First-principles data

* gas-phase dissociative ionization e⁻ + Ta(NtBu)(NEt2)3 → Ta(NEt2)3⁺ + NtBu + 2 e⁻: PBE0-D3(BJ)//ωB97X-D3(BJ) (remark: not checked against measurements) reaction threshold energy from thermochemistry at 0 K 10.69 eV
* gas-phase electron–SeF3 collision process yielding the SeF2⁺ fragment ion, a neutral F atom and 2 free electrons: B2GP-PLYP-D3(BJ)//ωB97X-D3(BJ) (remark: not checked against measurements) reaction threshold energy from thermochemistry at 0 K 12.46 eV
* gas-phase dissociative ionization e⁻ + Sn(iPr)(NMe2)2 → Sn(iPr)(NMe2)⁺ + NMe2 + 2 e⁻: ωB97M-V//ωB97X-D3(BJ) (remark: not checked against measurements) reaction threshold energy from thermochemistry at 0 K 8.35 eV
* reaction SiHFBr(g) + e⁻ → SiHBr⁺(g) + F⁻(g) + e⁻: ωB97M-V//ωB97X-D3(BJ) (remark: not checked against measurements) reaction threshold energy from thermochemistry at 0 K 10.62 eV